Calculated properties

r2SCAN+U+rVV10 run on Rb₂CuMnI₆ in Cm, no. 8 finished: n(Rb 4p) per atom summed over filled states = 6.0, normalized first moment of the occupied Rb 4p projected density of states about EF = -10.59 eV, n(Cu 3d) per atom summed over filled states = 9.7, normalized first moment of the occupied Cu 3d projected density of states about EF = -1.94 eV, n(Mn 3d) per atom summed over filled states = 5.3, normalized first moment of the occupied Mn 3d projected density of states about EF = -4.34 eV
r2SCAN run on EuGaTeO₆ in P312, no. 149 finished: n(Eu 5d) per atom summed over filled states = 1.0, Eu 5d-band center vs. VBM (occupied states) = -2.87 eV, n(Eu 4f) per atom summed over filled states = 6.2, Eu 4f-band center vs. VBM (occupied states) = -0.93 eV, n(Ga 4s) per atom summed over filled states = 0.5, Ga 4s-band center vs. VBM (occupied states) = -5.61 eV
r2SCAN run on La₂Co₃IrP₄ in P4̄m2, no. 115 finished: n(La 5d) per atom summed over filled states = 2.4, normalized first moment of the occupied La 5d projected density of states about EF = -3.40 eV, n(La 4f) per atom summed over filled states = 0.2, normalized first moment of the occupied La 4f projected density of states about EF = -2.13 eV, n(Co 3d) per atom summed over filled states = 7.9, normalized first moment of the occupied Co 3d projected density of states about EF = -1.82 eV
r2SCAN run on Ba₆Pd₂PtAu in R3, no. 146 finished: n(Ba 5p) per atom summed over filled states = 6.0, normalized first moment of the occupied Ba 5p projected density of states about EF = -14.13 eV, n(Pd 4d) per atom summed over filled states = 9.7, normalized first moment of the occupied Pd 4d projected density of states about EF = -2.64 eV, n(Pt 5d) per atom summed over filled states = 9.5, normalized first moment of the occupied Pt 5d projected density of states about EF = -2.88 eV